DFT results

According to SOGGA11, Sc2ZnO4 [R3m] has a formation energy of -2.40 eV per atom.
At the LDA level, Rb2SiH6 [Fm-3m] shows a formation energy of -0.32 eV per atom.